First-principles data

r²SCAN run on orthorhombic CaThGa₃ in No. 63 finished: mean Bader charge (Ca) = 1.35 e, mean Bader charge (Th) = 1.58 e, mean Bader charge (Ga) = -0.98 e
r²SCAN run on Pu3Pb in Pm-3m finished: mean Bader charge (Pu) = 0.50 e, mean Bader charge (Pb) = -1.51 e
r²SCAN run on monoclinic KSF₅ in No. 9 finished: mean Bader charge (K) = 0.93 e, mean Bader charge (S) = 2.39 e, mean Bader charge (F) = -0.66 e
r²SCAN run on Nb2C in P-3m1 finished: mean Bader charge (Nb) = 0.93 e, mean Bader charge (C) = -1.87 e
r²SCAN run on tetragonal HfNb₂Al₂ in No. 127 finished: mean Bader charge (Hf) = 1.03 e, mean Bader charge (Nb) = -0.01 e
r²SCAN+rVV10 run on C11H8BrN3O in P-1 finished: mean Bader charge (C) = 0.37 e, mean Bader charge (H) = 0.14 e, mean Bader charge (O) = -1.23 e, mean Bader charge (N) = -1.30 e, mean Bader charge (Br) = -0.08 e
r²SCAN run on lakargiite (calcium zirconate) finished: mean Bader charge (Ca) = 1.60 e, mean Bader charge (Zr) = 2.65 e, mean Bader charge (O) = -1.42 e
r²SCAN run on monoclinic Ag₂WTe₄O₁₂ in No. 15 finished: mean Bader charge (Ag) = 0.72 e, mean Bader charge (W) = 3.09 e, mean Bader charge (Te) = 2.42 e, mean Bader charge (O) = -1.18 e
r²SCAN run on orthorhombic Y₂NiAg₃ in No. 25 finished: mean Bader charge (Y) = 1.67 e, mean Bader charge (Ni) = -0.86 e, mean Bader charge (Ag) = -0.83 e
r²SCAN run on orthorhombic Zn₃Ga₆Sn in No. 36 finished: mean Bader charge (Zn) = 0.04 e, mean Bader charge (Ga) = -0.03 e, mean Bader charge (Sn) = 0.05 e
r²SCAN run on K3Li2AlF9 in P-3m1 finished: mean Bader charge (K) = 0.89 e, mean Bader charge (Li) = 0.92 e, mean Bader charge (Al) = 2.63 e, mean Bader charge (F) = -0.80 e
r²SCAN run on V4Cr5Al in P4/mmm finished: mean Bader charge (V) = 0.45 e, mean Bader charge (Cr) = -0.42 e, mean Bader charge (Al) = 0.32 e
r²SCAN+U run on monoclinic Zn₃V₉O₁₆ in No. 5 finished: mean Bader charge (Zn) = 1.34 e, mean Bader charge (V) = 1.89 e, mean Bader charge (O) = -1.31 e
r²SCAN+rVV10 run on tetragonal SnAs (tin arsenide) in No. 107 finished: mean Bader charge (Sn) = 0.72 e, mean Bader charge (As) = -0.72 e
r²SCAN+rVV10 run on orthorhombic RaInP in No. 62 finished: mean Bader charge (Ra) = 1.35 e, mean Bader charge (In) = 0.13 e, mean Bader charge (P) = -1.49 e
r²SCAN run on TiV2AuN in P4/mmm finished: mean Bader charge (Ti) = 1.56 e, mean Bader charge (V) = 1.16 e, mean Bader charge (Au) = -1.98 e, mean Bader charge (N) = -1.91 e